DFT results

When a Hf atom (bonded to 4 O, and to 2 O of the surface) of intact adsorbed Hf(OMe)4 on OH-terminated m-ZrO2(-111) (4.5 bridging OH nm⁻²) (surface concentration Γ = 0.75 nm⁻²) is calculated with r²SCAN+rVV10 (remark: a bond of the surface opens), the length of the shortest hafnium–oxygen bond is 1.94 Å, the largest bond length d(Hf–O) is 2.14 Å, the shortest Hf–O bond length to the surface is 2.13 Å, the Hf-O bond length to surface (max) is 2.20 Å and the height above the topmost non-hydrogen atom of the adsorbate-free surface is 1.1 Å.
We ran r²SCAN+rVV10 on a surface Hf atom (bonded to 3 O and 2 F, and to F of the adsorbate; 1.2 Å below the adsorbate-free surface's top heavy atom) beside reacted NF3 (split into NO (with O from the slab, with no bond to the surface) and 3 × F (on Hf)) on fluorinated m-HfO2(001) with 7.6 bridging F/nm² (surface concentration Γ = 0.95 nm⁻²) (remark: one of several forms of this termination; the surface is metastable, as it has a lower form; other products may be lower) and found that its length of the shortest hafnium–oxygen bond is 2.00 Å, its largest bond length d(Hf–O) is 2.17 Å, its length of the shortest hafnium–fluorine bond is 2.02 Å, its largest bond length d(Hf–F) is 2.06 Å and its bond length between surface Hf and adsorbate F is 2.05 Å.